Compound, System, Functional, Remark, "d_C-In (new bond, final state) [Å]", "d_Al-P (new bond, final state) [Å]"
otherwise clean InP(110), "reaction Al(CH3)2* → AlCH3* + CH3* (decomposition of an adsorbed fragment; the group's CH3 moves to a surface In atom that is bonded to its site, and its Al atom bonds to a surface P atom that is two bonds from its site) at two bonded surface atoms (In-CH3 and P-Al(CH3)2), 1.47 nm² cell", r2SCAN+rVV10, the surface rearranged as it relaxed, 2.17, 2.41